DFT results

Q: What does r2SCAN meta-GGA give for tetragonal Mn2RhV3 (P4/mmm)?
A: The elastic stiffness C11 is 215 GPa, the elastic stiffness C12 is 60.0 GPa, the elastic stiffness C13 is 75.7 GPa, the elastic stiffness C33 is 180 GPa, the elastic stiffness C44 is 98.2 GPa and the elastic stiffness C66 is 83.3 GPa.